DFT results

r2SCAN + T-matrix and Boltzmann transport gives a Si interstitial defect in alpha-GaN (charge +2, no free-carrier scattering, averaged over directions) (remark: this method missed its lab check on dopants that give free carriers; the defect's scattering is probably a little low; its structure depends on the supercell's size) a defect concentration for a 10% reduction in lattice thermal conductivity at 300 K of 4.2e+18 cm⁻³ and a defect concentration for a 50% reduction in lattice thermal conductivity at 300 K of 6.3e+19 cm⁻³. r2SCAN + T-matrix and Boltzmann transport gives As incorporated on the Zn sublattice in zinc-blende ZnSe (space group F-43m) (charge +1, no free-carrier scattering) (remark: this method missed its lab check on dopants that give free carriers; the defect's scattering is probably a little low) a defect concentration for a 10% reduction in lattice thermal conductivity at 300 K of 9.9e+18 cm⁻³ and a defect concentration for a 50% reduction in lattice thermal conductivity at 300 K of 1.8e+20 cm⁻³. PBEsol (partly with r2SCAN force constants) + T-matrix and Boltzmann transport gives Pb incorporated on the Si sublattice in beta-Si3N4 (neutral, averaged over directions) (remark: the same calculation in r2SCAN missed its lab check; this method makes the pure crystal's conductivity far too high; a defect's relative effect may be much too large) a defect concentration for a 10% reduction in lattice thermal conductivity at 300 K of 1.6e+18 cm⁻³ and a defect concentration for a 50% reduction in lattice thermal conductivity at 300 K of 2.8e+19 cm⁻³. PBEsol (partly with r2SCAN force constants) + T-matrix and Boltzmann transport gives Te on Ge's site in diamond-cubic Ge (space group Fd-3m) (charge +1, 1 unpaired electron, no free-carrier scattering) (remark: the same calculation in r2SCAN missed its lab check on dopants that give free carriers; leaves out scattering by the defect's spin or reorientation; from a small supercell, whose images affect the defect strongly; the host's gap nearly or wholly closes in this functional) a defect concentration for a 10% reduction in lattice thermal conductivity at 300 K of 1.8e+19 cm⁻³ and a defect concentration for a 50% reduction in lattice thermal conductivity at 300 K of 3.2e+20 cm⁻³.